Calculated properties

With DFT (PBEsol), we obtain for Hf solute at the Σ9(221)[1-10] STGB in fcc Cu (one solute per 0.77 nm² of boundary area) (remark: the same calculation in r2SCAN missed its lab check) a lowest segregation energy, referenced to a substitutional site in bulk Cu (negative values favour segregation) of -0.60 eV.